Calculated properties

With harmonic transition-state theory on RPBE//rev-vdW-DF2, we obtain for *SiHF3 → *SiF3 + *H on NiSi2(111) (Si-terminated) a log10 of the forward rate constant in s⁻¹ at 200 °C of 3.9, a log10 of the forward rate constant in s⁻¹ at 300 °C of 5.2, a log10 of the forward rate constant in s⁻¹ at 400 °C of 6.2, a base-10 logarithm of the per-site reverse rate constant in s⁻¹ at 300 °C and unit coverages of 2.3 and a log10 of the reaction probability per gas-surface collision at 300 °C of -10.9.

With r2SCAN+rVV10, we obtain for a free-standing (011) film of 8 cation layers cut from polar orthorhombic (Pca21) ZrO2 (polar axis c, with 1 HCl taken up on each face per 38 Å² cell) (remark: not checked against measurements; it may have no barrier to the lower form; sensitive to the arrangement of H; only metastable; the k-mesh can miss a band edge) an ionization potential of the positively poled surface of 6.36 eV, an ionisation potential at the negatively polarised face of 8.18 eV, an EA of the positively polarized surface of 3.52 eV, an electron affinity (negative polarization face) of 5.35 eV and a theoretical bandgap energy (counting any surface states) of 2.8 eV.

Calculations on HfCl4 adsorbed on a full inhibitor layer of acetic acid (bound by AcOH → C2H3O2* + ½ H2; 5.6 per nm²) on bare TiN(100) slab (surface cell area 1.78 nm²) with transition-state theory on optB88-vdW//r2SCAN+rVV10 (remark: not checked against measurements; with estimated vibrations) yield a log10 of the molecular desorption rate constant in s⁻¹ at 150 °C of 12.0 and a log10 of the molecular desorption rate constant in s⁻¹ at 250 °C of 12.9.

With HSE06 at r2SCAN's lattice, we obtain for copper in an interstitial position paired with a silicon atom occupying a hafnium lattice site (Cu_i–Si_Hf) in monoclinic HfO2 (charge state -1, C1 symmetry) a mean separation of the defect's silicon atom from 3 neighbouring oxygen atoms of 1.699 Å.

With transition-state theory on optB88-vdW//r2SCAN+rVV10, we obtain for the reaction Hf(OtBu)4 → C16H35HfO4* + H* (by C-H scission; Hf(OtBu)4 = tetrakis(tert-butoxo)hafnium) at a full inhibitor layer of pyridine (bound by pyridine → C5H4N* + ½ H2; 4.7 per nm²), less one molecule per cell, on clean (110) surface of tungsten (lateral cell area 1.48 nm², under 10 Pa of gas) (remark: not checked against measurements; assumes that the H is carried off; the inhibitors move aside, over an unknown barrier; with estimated vibrations) a log10 of net reaction events per site per second at 150 °C, disregarding competing reactions of -7.0, a log10 of net reaction events per site per second at 250 °C, disregarding competing reactions of -7.1 and a log10 of net reaction events per site per second at 350 °C, disregarding competing reactions of -7.1.

Calculations on cyclo[CH2CH2CH2CHCH] adsorbed on Si-terminated NbSi2(10-12) with optB88-vdW//rev-vdW-DF2 (remark: the same calculation in rev-vdW-DF2 missed its lab check) yield an adsorption energy (negative values indicate binding) of -1.08 eV and a formation energy relative to CH4(g) and H2(g) of 3.72 eV.

Calculations on the P6₃mc phase of GaN with 2.08% of its gallium atoms replaced by silicon (9.2×10²⁰ cm⁻³) (periodic neutral impurities, r2SCAN lattice of the undoped host, spin-orbit coupling neglected) with TASK on r2SCAN geometries (remark: the same calculation in HSE06 missed its lab check) yield a theoretical Δ(E_C − E_V) on doping for the host-like band edges of -0.014 eV.

With DD-RSH-CAM, we obtain for magnesium in an interstitial position (Mg_i) in zinc-blende AlAs a shortest Mg–As separation, defect charge +2 of 2.52 Å.

With r2SCAN+rVV10, we obtain for the reaction TiCl4 → TiCl3* + Cl* (dissociative adsorption) on clean molybdenum (110) surface (1.12 nm² supercell) (remark: this method missed its lab check on barriers; no saddle was found; the barrier from the intact adsorbed state is unknown; the path is probably at a poor site) an activation energy from the start of the reaction path of 0.00 eV.

Calculations on an O atom (bonded to 2 Ga and 1 Zn; 3.24 Å from the defect) at an O vacancy holding one H (charge -1; as H on metal; the missing O was bonded to 2 In and 1 Ga; nearest metals Zn at 1.7 Å, In at 2.0 Å, In at 2.5 Å, Zn at 3.0 Å and Ga at 3.5 Å) in a-InGaZnO4 obtained at a quenching rate of 270 K ps⁻¹ with r2SCAN (remark: not checked against measurements; a learned potential made the glass; it may ionize in a larger cell; metals trap two of the electrons, and in HSE06 such forms are almost never as stable as charge +1; without the cell's charged background, about 0.2 eV higher per unit of positive charge; with the core hole its sign may differ) yield an initial-state O 1s binding energy relative to the average for oxygen in the defect-free film of -0.13 eV and an initial-state O 1s core-level shift (CLS) from the same atom's binding energy in the pristine structure of 0.10 eV.

Calculations on solid Al(thf)Br3 (molecular crystal, space group P21, an ordered model of a disordered crystal) with rev-vdW-DF2 (remark: this method missed its lab check on differences between like compounds; probably too high, as the crystal has no thermal expansion or disorder) yield an entropy change from crystal to vapour at 298 K and a pressure of 1 bar of 197 J/(mol K).

With harmonic transition-state theory on rev-vdW-DF2, we obtain for *BHOC(CF3)(CHC(CF3)(O)) dissociation to *hfac + *BH on Ru(0001) (hfac: hexafluoroacetylacetonate) (remark: this method missed its lab check on barriers) a log10 of the forward rate constant in s⁻¹ at 200 °C of 1.0, a log10 of the forward rate constant in s⁻¹ at 300 °C of 3.1, a log10 of the forward rate constant in s⁻¹ at 400 °C of 4.5 and a base-10 logarithm of the per-site reverse rate constant in s⁻¹ at 300 °C and unit coverages of 7.4.

With ωB97M-V//ωB97X-D3(BJ), we obtain for the gas-phase dissociation SiMeCl2⁺ → SiMeCl⁺ + Cl (remark: not checked against measurements) a D(0 K) of 4.68 eV.

Calculations on an O atom (bonded to 3 In and 1 Ga; 3.19 Å from the defect) at an O vacancy (charge 0; the missing O was bonded to 2 In and 1 Ga; nearest metals Ga at 1.4 Å, In at 1.8 Å, In at 2.3 Å, Zn at 2.7 Å and Zn at 3.4 Å) in amorphous In-Ga-Zn-O (In:Ga:Zn = 4:2:3) with LAK on r2SCAN geometries (remark: such values missed their lab check; a learned potential made the glass) yield a ¹⁷O NMR quadrupolar coupling parameter C_Q of -2.59 MHz.

With HSE06 (partly with r2SCAN force constants) + T-matrix and Boltzmann transport, we obtain for hydrogen in an interstitial position (H_i) in wurtzite AlN in #186 (q = -1, without phonon-carrier scattering, orientational average) (remark: the same calculation in r2SCAN missed its lab check on dopants that give free carriers; the defect's scattering is probably a little low) a lattice heat conductivity for 1 × 10¹⁷ defects per cubic centimetre at room temperature of 340 W/m-K, a k_L (300 K, defect conc. 1e18 cm⁻³) of 339 W/m-K, a κ_L at room temperature with 1 × 10¹⁹ defects/cm³ of 328 W/m-K, a κ_ph (T = 300 K, N_def = 1 × 10²⁰ cm⁻³) of 262 W/m-K and a lattice thermal conductivity κ_L (300 K, 1e21 defects/cm³) of 124 W/m-K.

With r2SCAN+rVV10, we obtain for polar orthorhombic (Pca21) ZrO2 with La on 12.5% of the cation sites and compensating vacancies on 3.12% of the O sites, with the dopants filling adjacent cation planes in turn, normal to the polar phase's a axis (stress-free, Zr28La4O62 cell, uniform polarization reversal with oxygen crossing the cation planes, through Pbcm) (remark: a more distorted form of the stress-free polar phase is lower; includes an atom's hop to another site) a volume per cation at the transition state of 34.76 Å^3 and a theoretical bandgap energy (at the transition state) of 3.5 eV.

With ωB97M(2)//PBE0-D3(BJ), we obtain for the gas-phase reaction SiEt(OMe)3 → Si(OMe)3 + Et an enthalpy of bond dissociation at 298 K of 393.9 kJ/mol.

Calculations on missing O atom with N added, near the boundary of amorphous HfO2 on amorphous InGaZn4O7 (1.0 Å from interface 1 on the amorphous HfO2 side) with HISS (remark: one site in one model; not checked against measurements) yield an E_b(N) at constant q = 0 (vs. free N atom, E_b > 0 means bound) of 5.29 eV.

With HSE06, we obtain for a nitrogen monovacancy paired with an oxygen atom occupying a nitrogen lattice site (V_N–O_N) in beta-Si3N4 in #176 (charge +1, spin 1/2, on the N site with 3 Si at a mean 1.73 Å and the N site with 3 Si at a mean 1.74 Å, about Cs symmetry, nucleus: Si with 2 N at 1.76 Å, with the most spin) (remark: this charge is never the stable one; the isotropic part lacks core polarization) a ²⁹Si HFC A_xx (principal value of smallest magnitude) of 1.00 MHz, a middle principal silicon-29 HFC value by magnitude of 93.1 MHz and a largest-magnitude principal value of the ²⁹Si hyperfine tensor of 99.2 MHz.

Calculations on gaseous SiH(OEt)2 (name: diethoxohydridosilicon) with r2SCAN-D4//ωB97X-D3(BJ) (remark: not checked against measurements) yield a vertical ionisation energy (VIE) of 7.51 eV, an AIE of 6.29 eV, a vertical electron affinity (VEA) of 0.28 eV, an electron affinity E(optimized neutral) − E(optimized anion) of 1.14 eV and a VDE (anion) of 1.86 eV.

Calculations on the reaction O-H* + SiH3Cl → O-SiH3* + HCl on SiOCH model surface of methylated a-SiO2 (2.8 Si-CH3/nm², 1.4 OH/nm²) (surface cell area 1.45 nm²) with r2SCAN+rVV10 (remark: not checked against measurements; one patch of a glass that a learned potential made; the slab may have a lower form) yield an energy of the adsorbed products relative to the separated reactants of -0.43 eV, an E(separated products) − E(separated reactants) of -0.17 eV and a product desorption energy of 0.25 eV.

Calculations on a two-atom system of uncharged Ar and Hg in free space (lowest state found, E(AB) − E(A) − E(B)) with scalar-relativistic MP2 (remark: not checked against measurements) yield an interaction energy at a separation of 1 Å of 162.8 eV, an interaction energy at a separation of 1.1 Å of 107.7 eV, an interaction energy at a separation of 1.2 Å of 72.76 eV, an interaction energy at a separation of 1.3 Å of 49.78 eV, an interaction energy at a separation of 1.4 Å of 34.38 eV and an interaction energy at a separation of 1.5 Å of 23.96 eV.

Calculations on the gas-phase dissociation ScH(NHMe)2⁺ (rearranged) → Sc(NHMe)2⁺ + H with ωB97M-V//ωB97X-D3(BJ) (remark: not checked against measurements) yield a D(0 K) of 2.13 eV.

With DD-PBE0 on r2SCAN geometries, we obtain for Cu_i in amorphous GeSe (E_F = (E_VBM + E_CBM)/2) (remark: not checked against measurements; a learned potential made the glass; no lower charge was tried) a thermodynamically stable charge state of 1 e.